DFT results

We ran r2SCAN on Ta3C2As (P6_3/mmc, hexagonal) and found that its formation energy is -0.64 eV per atom. We ran r2SCAN on PdAuCuSn2 (P3m1) and found that its resistivity times mean free path, ρλ (along c) is 19.49 10⁻¹⁶ Ω m². We ran HSE06 on Y3RhAl3Ge2 (P-62m, hexagonal) and found that its density of states within about 0.2 eV of the Fermi level is 0.221 states/eV per atom. We ran revM11 on RbSrCaO6I (R3, rhombohedral) and found that its calculated band gap is 9.96 eV. We ran PET-OMat-S (machine-learned potential) on Hf2Ta2C3N (Pmmm, orthorhombic) and found that its bulk modulus is 271 GPa. When ZrTa2W3 (P2/m, monoclinic) is calculated with MACE-MPA-0 (machine-learned potential), the bulk modulus is 246 GPa. We ran r2SCAN on FePt2Cd (P4/mmm, tetragonal) and found that its density of states within about 0.2 eV of the Fermi level is 0.484 states/eV per atom, its mean Fermi velocity is 5.072 10⁵ m/s, its spin polarisation near the Fermi level is -58.84 % and its largest spin moment on one atom is 3.443 μB. We ran bond-order (force field) on ZnTe (P6_422, hexagonal) (+6.75% shear strain between [0001] and [1-100]) (remark: doubtful: it relaxed to a cell whose proportions differ from the given one's by over 8%) and found that its energy relative to the unstrained cell is 9.199 meV/atom and its shear stress is 1.767 GPa. We ran LDA on γ′-TiCo3 (-3.6% biaxial strain in the (111) plane) and found that its calculated band gap is 0.00 eV. We ran PBEsol+SOC on MgZrZn6 (P4/mmm) and found that its density of states within about 0.2 eV of the Fermi level is 0.541 states/eV per atom. We ran SOGGA on Ni2PtPd (P4/mmm, tetragonal) and found that its density of states within about 0.2 eV of the Fermi level is 1.575 states/eV per atom, its mean Fermi velocity is 2.670 10⁵ m/s, its spin polarisation near the Fermi level is -56.45 % and its largest spin moment on one atom is 0.722 μB. We ran HSE06 on MgZrSb (P4/nmm, tetragonal) and found that its lowest optical phonon at the zone centre (negative if imaginary) is 96.63 cm⁻¹. When Nb2Ge (P-62m) is calculated with r2SCAN+SOC, the volume is 17.1 Å³ per atom. When Al3P2As (P3m1, trigonal) is calculated with GFN1-xTB (tight binding), the shear modulus (Hill average) is 34.53 GPa, the Young's modulus (Hill average) is 88.83 GPa, the elastic constant C11 is 123.6 GPa, the elastic constant C12 is 46.45 GPa, the elastic constant C13 is 38.02 GPa and the elastic constant C33 is 131.4 GPa. When BaSrMnWO6 (F-43m, cubic) is calculated with TASK, the largest spin moment on one atom is 4.509 μB. When ordered Sn0.125Ge0.625Si0.25 (Cmm2, orthorhombic) is calculated with r2SCAN (remark: without LO-TO splitting), the highest zone-center phonon frequency is 387 cm⁻¹.